formula  system  method  remark  trap energy ET − EV for the 0/-1 transition, with respect to the Al0.25Ga0.75N valence band [eV]
interstitial H near the Al2O3/Al0.25Ga0.75N(0001) interface  1.4 Å into the amorphous Al2O3 from interface 1, the Ga face, (0001), of Al0.25Ga0.75N against Al2O3, bonded to 1 H at charge +1, bonded to 1 Al + 1 Ga at charge -1  TASK  one site in one model; a metastable level in HSE06; the defect moves or rebonds away from this site; its depth differs with its charge; the same calculation in HSE06 missed its lab check  2.25